Computed values

DFT-PBEsol predicts that the hafnium nickel silicide HfNi2Si2 (I4/mmm, tetragonal) has a D(E) averaged from about 0.2 eV below to about 0.2 eV above E_F of 0.530 states/eV per atom.